GGA-PBE predicts that A15 IrCr$_{3}$ (remark: doubtful) has a D(E) averaged from about 0.4 eV below to about 0.4 eV above E$_{F}$ of 1.422 states/eV per atom.
GGA-PBE gives substitutional Sc on the Y site (Sc$_{\mathrm{Y}}$) in a sheet of YCI (1 in 8) a D(E) averaged from about 0.4 eV below to about 0.4 eV above E$_{F}$ of 0.266 states/eV per atom.
r2SCAN+rVV10 gives the neutral Zr vacancy (V$_{\mathrm{Zr}}$) (site 2 of 2) in NbZr$_{3}$C$_{4}$ in R-3m (32-atom cell) a D(E) averaged from about 0.4 eV below to about 0.4 eV above E$_{F}$ of 0.291 states/eV per atom.
GGA-PBE predicts that Sc$_{2}$AgNaTeSe$_{3}$ in Pmmm has a D(E) averaged from about 0.4 eV below to about 0.4 eV above E$_{F}$ of 0.269 states/eV per atom.
SCAN predicts that Ag substituting for Hg in CsCl-type LiHg in Pm-3m (1 in 16) has a D(E) averaged from about 0.4 eV below to about 0.4 eV above E$_{F}$ of 0.296 states/eV per atom.
GGA-PBE predicts that substitutional Nb on the Ta site (Nb$_{\mathrm{Ta}}$) (6-fold site) in Al$_{2}$Ta$_{3}$Ti$_{3}$C$_{4}$ in P-3m1 (1 in 12) has a D(E) averaged from about 0.4 eV below to about 0.4 eV above E$_{F}$ of 0.306 states/eV per atom.
PW91 gives a neutral C-on-N antisite (next to 5 Hf and 1 Ti) in Hf3TiC2N2 in P4mm (32-atom cell) a D(E) averaged from about 0.4 eV below to about 0.4 eV above E$_{F}$ of 0.238 states/eV per atom.
r²SCAN gives WGeSi in Cmcm a D(E) averaged from about 0.4 eV below to about 0.4 eV above E$_{F}$ of 0.161 states/eV per atom.
LAK gives a neutral native C interstitial (C$_{\mathrm{i}}$) in NbZrC$_{2}$ in R-3m (28-atom cell) a D(E) averaged from about 0.4 eV below to about 0.4 eV above E$_{F}$ of 0.246 states/eV per atom.
GGA-PBE predicts that Pd$_{2}$BaAs$_{2}$ in P2/m has a D(E) averaged from about 0.4 eV below to about 0.4 eV above E$_{F}$ of 0.455 states/eV per atom.
GGA-PBE gives Nb3W2C2N3 in P3m1 a D(E) averaged from about 0.4 eV below to about 0.4 eV above E$_{F}$ of 0.166 states/eV per atom.
LAK predicts that a neutral N interstitial in W2C in Pbcn (24-atom cell) has a D(E) averaged from about 0.4 eV below to about 0.4 eV above E$_{F}$ of 0.475 states/eV per atom.